Q: What does DFT (r2SCAN) give for Nb2ZrO [#129]?
A: The density is 8.00 g/cm³, the energy above the convex hull of competing phases is 106 meV per atom, the energy of cohesion is 6.70 eV/atom and the DOS at E_F is 0.86 per eV per atom.

Q: What does r²SCAN+rVV10 give for MgSn3Ge4Te8 [R3m] (remark: without LO-TO splitting)?
A: The highest optical phonon frequency at Γ is 178 cm⁻¹.

Task: estimate the DFT (r2SCAN) result for Be2SiP2S [I-4m2].
Answer: shear elastic modulus 73 GPa and elastic modulus (E) 176 GPa

Q: What does DFT (r2SCAN) give for Zr5Si4 [P41212]?
A: The minimum over directions of the r2SCAN phonon-limited resistivity ρ at 300 K is 67.38 uOhm cm.

Task: estimate the DFT (r2SCAN) result for GeSi11C12 [#115].
Answer: magnetic moment per atom 0.0 μB per atom

Task: estimate the phonons at Γ and the response to a field (r²SCAN+rVV10) result for Sn2InAuZn2Te8 [#81] (temperature: 600, bands: hse06, carriers: electrons, doping: 19).
Answer: ε_s (AMSET input) 14.0 and effective POP energy 17 meV

Q: What does r²SCAN+U give for CuBe3AlO5 [R3m] (temperature: 300)?
A: The average lattice thermal conductivity of the isotopically pure crystal at 300 K (BTE, r2SCAN+U) is 88.11 W/m-K, the 4-phonon to total scattering rate ratio τ_4ph⁻¹/τ_tot⁻¹ for heat-carrying modes (phonon BTE, r2SCAN+U, 300 K) is 6.0 % and the thermal-conductivity-weighted median phonon mean free path Λ_50 at 300 K (Boltzmann transport, r2SCAN with Hubbard U) is 51.7 nm.

Task: estimate the r²SCAN+rVV10 result for InPCl8 [#82].
Answer: density 2.39 g/cm³, energy above the convex hull of competing phases 12 meV per atom and energy of cohesion 2.74 eV/atom

Q: What does DFT (r2SCAN) give for InNaS2 [#166]?
A: The ΔH_f is -1.1 eV/atom.

Q: What does r²SCAN+U give for α-V2O5 [#59]?
A: The shear elastic modulus is 35 GPa and the elastic modulus (E) is 88 GPa.

Q: What does r²SCAN+rVV10 give for PbSnSe2 [P21/c]?
A: The bulk modulus K is 33 GPa.

Q: What does DFT (r2SCAN) give for Cu2AgPSe4 [#31] (temperature: 300)?
A: The lattice thermal conductivity along the most conductive direction at 300 K (BTE, r2SCAN) is 0.88 W/m-K, the average lattice thermal conductivity κ_L at 300 K without isotope scattering (Boltzmann transport equation, r2SCAN) is 0.80 W/m-K, the Γ_4ph/Γ_total of heat-carrying phonons at 300 K (r2SCAN, BTE) is 21.6 %, the r2SCAN BTE mean free path Λ_50 at 50% thermal conductivity accumulation at 300 K is 39.6 nm, the BTE-calculated LTC along the a axis at 300 K using r2SCAN is 0.83 W/m-K and the b-axis lattice thermal conductivity at 300 K from the Boltzmann transport equation with r2SCAN is 0.69 W/m-K.